DFT results

B3LYP-D4/C-PCM predicts that the fourth intermediate in the aqueous oxidation of the Si-P bond of SiH2(OH)-PH2 (a cluster model of phosphorus-doped silicon) by peracetic acid (3 further explicit waters, etchant at 1 mol/L, multistep oxidation; at this point: adduct after the oxidant has split) has a length of the Si–P bond to the leaving group of 2.424 Å.
B3LYP-D4/C-PCM gives the first intermediate in the aqueous cleavage of the Si-P bond of SiH2(OH)-PH2 (a cluster model of phosphorus-doped silicon) by F⁻ (3 further explicit waters, etchant at 1 mol/L, associative path; at this point: adduct) a length of the Si–P bond to the leaving group of 2.295 Å, a new Si–F bond length of 1.844 Å and a ∠(new ligand–central atom–leaving group) of 87 deg.